First-principles data

the reaction CF3C(O)2CC(CF3)O* → CF3C(O)CC(CF3)O* + O* on Rh(211) by RPBE//rev-vdW-DF2 → ETS − EIS, with the adsorbed reactant as initial state 0.29 eV
clean (100)-oriented TiN surface, reaction Mo(NMe2)4 → C8H23MoN4* + H* (by C-H scission, on the surface's metal atoms; Mo(NMe2)4 = tetrakis(dimethylamido)molybdenum) at a full inhibitor layer of aniline (bound by aniline → C6H6N* + ½ H2; 4.5 per nm²), 1.78 nm² cell, gas at 10 Pa by transition-state theory on r2SCAN+rVV10 (remark: not checked against measurements; from a constrained structure, not a true saddle; its electronic state is in doubt; the inhibitors move aside, over an unknown barrier; with estimated vibrations) → log10 of the pre-exponential factor for the reaction from the adsorbed state in s⁻¹ at 250 °C 8.0, log10 of the rate constant from the adsorbed state in s⁻¹ at 250 °C -32.5
adsorbate-free Cu(111), C atom (in CH3In; bonded to 3 H and In) of reacted InMe3 (split into CH3In (on Cu) and 2 × CH3 (on Cu)), coverage 1.14 per nm² by PBEsol ΔSCF on r2SCAN+rVV10 geometries (remark: its lab check passed, but had no case like this; other products may be lower; the hole is probably overscreened in this small cell; a charge-transfer final state, so the main line may lie higher) → Fermi-referenced C 1s XPS binding energy calibrated to a single measured peak 284.02 eV
[Ce(SO4)(OH)(H2O)6](aq), dodecahedral, doublet, ligand bound by 1 sulfuryl O; ligand, in any protonation state: sulfate by ωB97M-V/SMD//B3LYP-D4 with 12 explicit outer waters → net IAO charge on the outer-sphere waters -0.03 e
amorphous In-Ga-Zn-O (In:Ga:Zn = 1:2:1), O atom (bonded to 2 Ga and 2 Zn at 1.88 to 2.03 Å), defect-free, quenched sample 1 by LAK on r2SCAN geometries (remark: such values missed their lab check; a learned potential made the glass; the sign means little, as η is near 1) → ¹⁷O quadrupole coupling C_Q (eQV_zz/h) 1.86 MHz
interstitial H near the interface of amorphous Al2O3 on amorphous InGaZn4O7, 1.2 Å into the amorphous InGaZn4O7 from interface 1, bonded to 1 O at charge +1, bonded to 1 In at charge -1 by HSE06 (remark: one site in one model) → net spin moment of the cell at charge -1 0.00 μ_B, shortest bond length of the H atom, to In, charge state -1 1.785 angstrom, intrinsic atomic orbital (IAO) partial charge of H in charge state -1 -0.29 e
amorphous InGaZnO4, O atom (bonded to 2 In and 2 Zn; to 2 In and 1 Zn without the defect; 3.00 Å from the defect) at interstitial H (charge -1; as H on metal; nearest metals In at 1.9 Å, Zn at 2.1 Å, Ga at 2.1 Å, Zn at 2.3 Å and In at 3.1 Å) by LAK on r2SCAN geometries (remark: such values missed their lab check; a learned potential made the glass; usually not the lowest form at this charge) → ¹⁷O quadrupole coupling C_Q (eQV_zz/h) 2.48 MHz
Sr–Nb pair (neutral atoms, isolated), lowest electronic state found, spin-unrestricted by scalar-relativistic r2SCAN (remark: spin-contaminated, so the true ground state's may differ) → net number of unpaired spins at a separation of 2.2 Å 5, net number of unpaired spins at a separation of 2.4 Å 5, net number of unpaired spins at a separation of 2.6 Å 5
Σ7 (321)[-111] symmetric tilt grain boundary in bcc W, pulled along its normal at 0 K with the lateral lattice held, 60-site bicrystal 5.5 Å across at its narrowest with boundaries 13 Å apart, 450 eV cutoff by r2SCAN → mean lateral stress (at the highest normal stress, tension positive) 18.9 GPa, shear stress on the boundary plane (at the highest normal stress) 0.0 GPa
one F atom replacing one O atom in amorphous In-Ga-Zn oxide (In:Ga:Zn atomic ratio 2:1:2), at an O site originally bonded to Ga at 1.78 Å, Ga at 1.91 Å, In at 2.15 Å, Fermi level at the conduction band minimum, against ½F2 and ½O2 by r2SCAN (remark: a learned potential made the glass; not checked against measurements; one site in one model) → E^f (q = +1) -1.34 eV
wurtzite GaN with Zn on 16.7% of the cation sites and Zr on 16.7% of the cation sites, stress-free, one quasi-random Ga32Zn8Zr8N48 cell, uniform polarization reversal through the layered hexagonal structure by LDA (remark: the same calculation in r2SCAN+rVV10 missed its lab check; real films switch at far lower fields) → intrinsic coercive field for forward switching, from the steepest slope of the energy path 23.6 MV/cm, intrinsic coercive field for backward switching, from the steepest slope of the energy path 24.7 MV/cm
bare (100)-oriented silicon surface with asymmetric dimers in a primitive (2×2) pattern, C atom (in C3H9Si; bonded to 3 H and Si; one of 3 alike) of reacted SiMe3(OH) (split into C3H9Si (on Si) and OH (on Si)), coverage 0.85 per nm² by r2SCAN+rVV10 (remark: other products may be lower) → bond distance R(C–H) 1.09 angstrom, bond distance R(C–Si) 1.87 angstrom, vertical distance above the highest heavy atom of the adsorbate-free surface 2.8 angstrom